{"formula": "K3Ir2H9", "sg": "P63/mmc", "xc": "r2SCAN shifted to the HSE06 gap", "no(589 nm)": 1.78, "refractive index along the c axis at 589 nm": 1.99}
{"formula": "WCr8", "sg": "I4/mmm", "xc": "r2SCAN meta-GGA", "W-projected spin moment magnitude from a calculation with spin-orbit coupling [μ_B]": 0.83}
{"formula": "Cu3Ag2", "sg": "P4/nmm", "xc": "r2SCAN meta-GGA", "elastic tensor component C11 [GPa]": 156, "elastic tensor component C12 [GPa]": 103, "elastic tensor component C13 [GPa]": 124, "elastic tensor component C33 [GPa]": 141, "elastic tensor component C44 [GPa]": 63.7, "elastic tensor component C66 [GPa]": 55.7}
{"formula": "Ac2Fe2Ge2C", "sg": "C2/m", "xc": "r2SCAN meta-GGA", "formation energy from the elements [eV atom⁻¹]": -0.4}
{"formula": "BaPd2Pt", "sg": "R-3m", "xc": "r2SCAN meta-GGA", "interband ε2 at 3 eV": 14, "interband ε2 at 5 eV": 6.3}
{"formula": "Ca2MgPd3Sn4", "sg": "P-4m2", "xc": "r2SCAN meta-GGA", "formation energy from the elements [eV atom⁻¹]": -0.6}
{"formula": "Sr2Pd3PtGe4", "sg": "P-4m2", "xc": "r2SCAN meta-GGA", "G [GPa]": 32.0, "Young's modulus [GPa]": 86.3, "Poisson's ratio": 0.35, "theoretical density [g/cm3]": 8.24, "modulus of hydrostatic compression [GPa]": 95.2, "AU": 0.89}
{"formula": "In7Al", "sg": "Fm-3m", "xc": "r2SCAN meta-GGA", "ratio of absorption cross-section to particle volume for a small sphere suspended in water at wavelengths of 400 to 700 nm [μm²/μm³]": 2.8, "ratio of absorption cross-section to particle volume for a small sphere suspended in water at wavelengths of 700 to 1350 nm [μm²/μm³]": 0.96}